First-principles data

Within r²SCAN molecular dynamics, the recoil ejection of TiF from the surface of pristine TiN(100) after an uptake of 8.4 F atoms nm⁻² (kick along the outward normal to the group TiF as a whole, which has 5 Ti-N bonds to the surface and whose Ti lies 1.77 Å below the highest atom, 0.71 nm² cell at 0 K, one trajectory after a recoil of 10.97 eV) is found to have a TiF kinetic energy perpendicular to the surface at 85.65 fs of 3.44 eV, a TiF kinetic energy perpendicular to the surface at 102.09 fs of 2.61 eV, a TiF kinetic energy perpendicular to the surface at 121.74 fs of 1.86 eV, a TiF kinetic energy perpendicular to the surface at 144.2 fs of 1.54 eV and a TiF kinetic energy perpendicular to the surface at 169.46 fs of 1.31 eV.